First-principles data

* silver thioarsenate (Ag3AsS4) in Pmn2_1, Bi dopant on an As site (Bi_As), 12.5% Bi-doped: HISS+SOC computed maximum gap around the Fermi energy 1.652 eV, computed electronic gap between occupied and empty levels 1.652 eV
* Al6As11Ga12Sb6Te in P31m: r2SCAN length of lattice vector a 7.203 angstrom, c 20.37 angstrom
* Ga3La2Pt4Zn in P-4m2: r2SCAN+SOC electronic density of states near the Fermi level (within about 0.4 eV) 0.609 states/eV per atom
* Al2BaSn2 in P4/nmm, (100) surface plane, thickness t = 10.1 Å: rev-vdW-DF2 (remark: doubtful: it includes the strain energy of another functional's geometry) surface energy γ 0.54 J m⁻²